DFT results

Calculations on an O vacancy in a sandwich of monoclinic HfO2(010) between TiN(001) electrodes (3-fold Hf-coordinated site in m-HfO2, 9.9 Å from the electrode's outermost plane at interface 1, 9.4×10¹³ cm⁻²) with LAK (remark: one site in one model; not checked against measurements) yield a formation energy with the electron reservoir at the electrode Fermi level and O2 molecules as the atomic reservoir of 6.72 eV, an energy to scavenge this O into the electrode by exchange with an inner N, which moves towards or into the interface (ΔE < 0 favourable) of 6.98 eV, an oxygen scavenging energy of this site, with the O filling an existing N vacancy of the electrode (negative = favorable) of 2.28 eV and a segregation energy of this site's O to the nearer interface (negative = segregation favored) of 0.18 eV.
Calculations on nitrogen on oxygen's site in a stack of monoclinic HfO2(010) sandwiched between Pt(111) electrodes (1.3 Å from the outermost atomic plane of the electrode at interface 1, coordinated by 2 Hf and 1 Pt, 9.4×10¹³ cm⁻²) with PBEsol (remark: one site in one model; the defect moves or rebonds away from this site; not checked against measurements) yield a defect formation energy, EF set by the metal electrode, μ from the total energies of the N2 and O2 molecules of 2.69 eV.
Calculations on O on N's site in a stack of orthorhombic Hf0.5Zr0.5O2 between TiN(111) electrodes (3.5 Å inside the electrode from interface 1, at a site bonded to 6 Ti, 6.3×10¹³ per cm²) with r²SCAN (remark: one site in one model; not checked against measurements) yield a defect formation energy, EF set by the metal electrode, μ from the total energies of the O2 and N2 molecules of -1.79 eV.
With HSE06, we obtain for O interstitial in a metal–insulator–metal stack of amorphous HfO2 with W(110) electrodes (d = 1.2 Å from the electrode's outermost plane, interface 1, 8.8×10¹³ cm^-2) (remark: one site in one model; includes a wider rearrangement of the stack; not checked against measurements) a formation energy with the electron reservoir at the electrode Fermi level and O2 molecules as the atomic reservoir of -4.37 eV.
Calculations on interstitial F in a stack of amorphous HfO2 sandwiched between Ti3AlC(001) electrodes (d = 1.7 Å from the electrode's outermost plane, interface 1, 7.2×10¹³ cm^-2) with r²SCAN (remark: one site in one model; far spins add noise; not checked against measurements) yield a formation energy with the electron reservoir at the electrode Fermi level and F2 molecules as the atomic reservoir of -4.49 eV.
Calculations on O interstitial in an amorphous SiO2 stack between TaN(001) electrodes with 4.0 nm⁻² excess O (at a depth of 3.3 Å into the electrode from interface 1, 8.0×10¹³ cm⁻²) with PBEsol (remark: one site in one model; not checked against measurements) yield a formation energy with the electron reservoir at the electrode Fermi level and O2 molecules as the atomic reservoir of -0.57 eV.
Calculations on O interstitial in an amorphous ZrO2 stack between TiN(001) electrodes with 5.2 nm⁻² excess O (d = 1.7 Å from the electrode's outermost plane, interface 2, 8.6×10¹³ cm^-2) with PBEsol (remark: one site in one model; includes a wider rearrangement of the stack; not checked against measurements) yield a formation energy with the electron reservoir at the electrode Fermi level and O2 molecules as the atomic reservoir of -1.32 eV.
Calculations on a Mo vacancy in a stack of amorphous Al2O3 between Mo(110) electrodes with 6.2 more O per nm² (depth in electrode 4.4 Å (from interface 1), coordination 14 Mo, sheet density 8.9×10¹³ cm⁻²) with LAK (remark: one site in one model; not checked against measurements) yield a formation energy at the electrode's Fermi level (against bcc Mo) of 3.01 eV.
Calculations on an O vacancy in an O-enriched stack of amorphous Al2O3 between W(110) electrodes, 6.2 extra O per nm² (interface #1, 3.8 Å from the electrode's outermost atomic layer, in amorphous Al2O3, CN = 3 (Al), 8.8×10¹³/cm²) with LAK (remark: one site in one model; only metastable here; includes a wider rearrangement of the stack; not checked against measurements) yield a formation energy with the electron reservoir at the electrode Fermi level and O2 molecules as the atomic reservoir of 6.68 eV, a scavenging energy for moving this site's O to an interstitial site inside the electrode (negative = favourable) of 7.47 eV and a segregation energy of this site's O to the nearer interface (negative = segregation favored) of 2.38 eV.
Calculations on N at O's lattice site in an m-HfO2(001) stack between TaN(001) electrodes (2.1 Å from the outermost atomic plane of the electrode at interface 1, coordinated by 2 Hf and 1 Ta, 7.5×10¹³ cm⁻²) with PBEsol (remark: one site in one model; includes a wider rearrangement of the stack; not checked against measurements) yield a defect formation energy, EF set by the metal electrode, μ from the total energies of the N2 and O2 molecules of 2.34 eV.
With PBEsol, we obtain for interstitial N in an amorphous SiO2 stack with Mo(110) electrodes on both sides and 1.8 extra O per nm² (outer atomic plane of the electrode at interface 1, 8.9·10¹³ per square centimeter) (remark: one site in one model; includes a wider rearrangement of the stack; not checked against measurements) a formation energy with the electron reservoir at the electrode Fermi level and N2 molecules as the atomic reservoir of -1.92 eV.